First-principles data

Al(CH$_3$)I$_2$(ads) → AlI$_2$(ads) + CH$_3$(ads) on Mo(321) / harmonic transition-state theory on r2SCAN+rVV10//rev-vdW-DF2 (remark: the same calculation in rev-vdW-DF2 missed its lab check on barriers; a bond is so stretched that an adsorbate may be little more than its pieces; only an estimate, as no saddle converged; a reactant or product has no intact minimum) / log10 of the backward rate constant in s⁻¹ (300 °C, per site at unit coverages): 4.0
the reaction Si2H6* + Br* → SiH3SiH2* + HBr* on Si-terminated ZrSi2(021) (axes c < a < b) / harmonic transition-state theory on r2SCAN+rVV10//rev-vdW-DF2 (remark: the same calculation in rev-vdW-DF2 missed its lab check on barriers; probably too high; only an estimate, as no saddle converged) / log10 of the backward rate constant in s⁻¹ (300 °C, per site at unit coverages): 11.4
AlClI$_2$* → AlClI* + I* on Al/Co-terminated CoAl(110) / harmonic transition-state theory on RPBE//rev-vdW-DF2 (remark: a bond is so stretched that an adsorbate may be little more than its pieces) / log10 of the backward rate constant in s⁻¹ (300 °C, per site at unit coverages): 6.3
the reaction SiH2Cl* → SiH2* + Cl* on Rh(211) / harmonic transition-state theory on rev-vdW-DF2 (remark: this method missed its lab check on barriers) / log10 of the backward rate constant in s⁻¹ (300 °C, per site at unit coverages): 6.0
the reaction SiI2CH3* → CH3* + SiI2* on Si-terminated tetragonal MoSi2(112) / harmonic transition-state theory on optB88-vdW//rev-vdW-DF2 (remark: the same calculation in rev-vdW-DF2 missed its lab check on barriers; a pose with a barely broken bond is lower; only an estimate, as no saddle converged) / log10 of the backward rate constant in s⁻¹ (300 °C, per site at unit coverages): 1.4
elementary step SiCl$_2$F$_2$* → SiCl$_2$F* + F* over the silicon-terminated (021) facet of C49-phase TiSi$_2$ (axis convention a < c < b) / harmonic transition-state theory on RPBE//rev-vdW-DF2 / log10 of the backward rate constant in s⁻¹ (300 °C, per site at unit coverages): 1.4 / log10 of the reaction probability per collision from the gas (300 °C): -15.5
SiF$_2$N(CH$_3$)$_2$* → SiFN(CH$_3$)$_2$* + F* on Ni/Si-terminated NiSi(111) / harmonic transition-state theory on RPBE//rev-vdW-DF2 (remark: the surface itself rearranges; no saddle, as the path falls straight to the products) / log10 of the backward rate constant in s⁻¹ (300 °C, per site at unit coverages): 8.0
HF(ads) → F(ads) + H(ads) on Ir(111) with 13.6 F atoms per nm² preadsorbed, 1.03 nm² surface supercell / harmonic transition-state theory on optB88-vdW//rev-vdW-DF2 (remark: the same calculation in rev-vdW-DF2 missed its lab check on clean surfaces' barriers; only an estimate, as no saddle converged; may be too fast, as any rise to the separated fragments isn't counted; a reactant or product has no intact minimum) / log10 of the backward rate constant in s⁻¹ (300 °C, per site at unit coverages): 4.0
bond scission in cyclo[CH(SiI$_3$)CHCHCHCH]* giving (Cp)* and SiI$_3$* on the Si-terminated (210) facet of TiSi (cell edges b < c < a) / harmonic transition-state theory on r2SCAN+rVV10//rev-vdW-DF2 (remark: the same calculation in rev-vdW-DF2 missed its lab check on barriers; an adsorbate has partly split; close to its periodic image, so may depend on the cell's size; a lower minimum than the products' lies just after the saddle) / log10 of the backward rate constant in s⁻¹ (300 °C, per site at unit coverages): -3.3
Ti(CH$_3$)Br$_3$* → TiBr$_3$* + CH$_3$* on Al-terminated Al$_3$Ti(110) / harmonic transition-state theory on rev-vdW-DF2 (remark: this method missed its lab check on barriers; the program warned about an electronic state; a stray imaginary mode, so a lower structure may lie near; no saddle was found on the path) / log10 of the backward rate constant in s⁻¹ (300 °C, per site at unit coverages): 10.7
surface reaction AlH(CH$_3$)$_2$* + TiBr$_4$* → AlH(CH$_3$)$_2$Br* + TiBr$_3$* on the Al-terminated γ-TiAl(110) surface / harmonic transition-state theory on rev-vdW-DF2 (remark: this method missed its lab check on barriers; a bond is so stretched that an adsorbate may be little more than its pieces; the barrier may be too low, as DFT didn't follow the whole path) / log10 of the backward rate constant in s⁻¹ (300 °C, per site at unit coverages): 2.3
SiHSiH* dissociation to 2 SiH* on Ru(10-11) / harmonic transition-state theory on RPBE//rev-vdW-DF2 / log10 of the backward rate constant in s⁻¹ (300 °C, per site at unit coverages): 5.9